First-principles data

DD-r²SCANH with spin-orbit coupling predicts that Ba4 N4 Zr1 (space group P-1, triclinic) has an excess of the smallest direct bandgap over the fundamental bandgap at the DD-r2SCANH level of 0.00 eV. r²SCAN gives the (100) surface of C12A7 electride (Ca<sub>6</sub>Al<sub>7</sub>O<sub>16</sub>) an adsorption energy of intact CH<sub>4</sub> (r²SCAN) of -0.23 eV. HSE predicts that F5 In1 Mg1 (space group C2/c, monoclinic) has a computed minimum direct band gap of 7.07 eV. r²SCAN+rVV10 gives Ti5CuBi3 (space group P63/mcm) a shear elastic modulus of 66 GPa and a modulus of elasticity in tension of 166 GPa. the study of doping limits (r²SCAN+rVV10, against HSE06's band edges) predicts that As1 Sb1 Sn1 Zn1 (space group Cc, monoclinic) has an n-type doping limit (E<sub>CBM</sub> − E<sub>F</sub>) of -0.08 eV and an E<sub>F</sub> − E<sub>V</sub> at the p-type doping limit of -0.40 eV. r²SCAN+rVV10 predicts that ordered Bi<sub>2</sub>Te<sub>1.5</sub>S<sub>1.5</sub> (11-20) (space group R3m, rhombohedral) has a specific surface energy of 0.60 J/m². r²SCAN predicts that Ba3 O9 Sb2 Sr1 (1-11) (space group P-1, triclinic) (remark: perhaps lowered by a distortion) has a specific surface energy of 1.02 J/m². HSE06 with spin-orbit coupling where it matters, averaged at 300 K, over all directions predicts that Mg2 Sb2 Sr1 (space group P-3m1, trigonal) has an average effective mass of holes with the HSE06 hybrid functional of 0.43 m_e. r²SCAN gives Al7 Co1 F48 Sc8 (space group R-3, rhombohedral) a bulk elastic modulus of 21 GPa. HSE06+D3 predicts that Cd1 Ga4 Sb4 Se1 (space group R3m, rhombohedral) has a ΔE<sub>f</sub> of -0.28 eV per atom. r²SCAN gives Be1 Cd1 S2 (102) (space group I-42d, tetragonal) a valence band maximum below the vacuum level of 6.50 eV. HSE gives PtRu11O48 (space group C2) a computed energy band gap of 2.25 eV. r²SCAN+rVV10 gives AgAl3As2Se2 (space group P-4m2) a shear elastic modulus of 26 GPa and a modulus of elasticity in tension of 69 GPa. r²SCAN gives Zr5C4 (space group R-3m) a surface energy γ of the lowest-energy face in its most stable termination of 1.27 J/m² and a work function of the most stable termination of the lowest-energy surface of 3.64 eV. r²SCAN gives La36 Mo5 O72 W1 (space group P-1, triclinic) a net magnetic moment μ of 0.00 Bohr magnetons per atom. PBE0, of the electrons alone, at long wavelengths predicts that Hf7 O16 Sr2 (space group R-3, rhombohedral) has a refractive index n of 1.996 and a birefringence Δn of 0.024. r²SCAN predicts that Bi12 Co1 O28 Ta3 (space group P1, triclinic) has a net magnetic moment μ of 0.00 Bohr magnetons per atom. r²SCAN predicts that the (121) surface of GdScO3 (space group Pnma) has a valence band maximum below the vacuum level of 6.31 eV. r²SCAN+U, at the ground state's structure gives Cl1 S1 Sr1 (space group Cmce, orthorhombic) an estimated depth of the Ce³⁺ 5d level below the conduction band edge of 0.45 eV. r²SCAN gives B2 Ta2 Ti1 (201) (space group P4/mbm, tetragonal) (remark: on (201), C next to Ta and Ti, H to B, Ta and Ti) a r2SCAN E<sub>act</sub> for CH<sub>4</sub>_ads dissociation of 0.56 eV, a kinetic barrier to dissociative adsorption of CH<sub>4</sub> gas with the r2SCAN meta-GGA of 0.379 eV, a dissociative chemisorption energy of CH<sub>4</sub> with fragments on neighbouring sites at the r²SCAN level of -1.51 eV and a r2SCAN saddle-point energy for CH<sub>4</sub> dissociation of 0.38 eV. a hydrogen-like model (on r²SCAN's band mass) gives interstitial Li in MgIn2N2 (space group R-3m) (remark: a hydrogen-like estimate) a depth of the donor charge transition level from the CBM of 0.00 eV and a distance of the deepest charge transition level from the closer band edge of 0.00 eV. GGA-PBEsol gives C3 N2 Zr5 (space group R-3m, rhombohedral) a shear elastic modulus of 182 GPa and a modulus of elasticity in tension of 440 GPa. r²SCAN+rVV10 predicts that the (120) surface of NaGaO2 (space group Pna21) has a depth of the valence band maximum below the vacuum level in semilocal DFT of 6.69 eV and an electron affinity χ from a semilocal functional of 3.16 eV. Measurements on SnTe (Fm-3m) find a density of 6.45 g/cm³ (298 K) and a cohesive energy of 568 kJ/mol (heats of formation). r²SCAN predicts that rock-salt SnTe (space group Fm-3m, cubic) has a crystallographic density D<sub>x</sub> of 6.31 g/cm^3, an energy relative to competing phases of -34 meV per atom and a cohesive energy (E<sub>coh</sub>) of 3.01 eV per atom. r²SCAN+D4 predicts that I2 La2 Te1 (0001) (space group R-3m, rhombohedral) has a work function φ of 3.77 eV. r²SCAN predicts that V<sub>O</sub><sup>×</sup> in Mo1 O4 Sn1 (space group Cmmm, orthorhombic) has a total magnetic moment change ΔM upon vacancy formation of 0.00 μB. G0W0 from r²SCAN predicts that orthorhombic SiSe<sub>2</sub> (start: r²SCAN) has a min. E<sub>g</sub>^dir (G0W0, r2SCAN start) of 3.44 eV and an E<sub>g</sub>,dir − E<sub>g</sub> (G0W0 on r2SCAN) of 0.25 eV. r²SCAN+rVV10 gives the (221) surface of Zr2N (space group P42/mnm) a work function φ of 3.24 eV. r²SCAN predicts that interstitial C in TaV2C2 (space group R-3m) has a binding energy for single-C insertion of -0.05 eV, a relaxation volume Ω<sub>rel</sub> of an interstitial carbon atom of 3.4 Å³ and a change in total magnetic moment of the cell on adding one C atom of 0.00 μB. HSE06+D3 predicts that ordered In<sub>0.75</sub>Ga<sub>1.25</sub>O<sub>3</sub> (space group Ia-3d, cubic) has a ΔE<sub>f</sub> of -1.86 eV per atom. r²SCAN gives Ba1 Ca2 O3 (space group P-3m1, trigonal) an orientationally averaged coefficient of linear thermal expansion α<sub>L</sub> at 300 K from fully quasiharmonic r²SCAN calculations of 15.2 ppm/K and a percentage of the positive CTE contribution offset by negative-Grüneisen modes at 300 K (r2SCAN) of 0.00 %. an optimally tuned hybrid with spin-orbit coupling gives In1 P3 Sr3 (space group Pnma, orthorhombic) a computed energy band gap of 1.66 eV.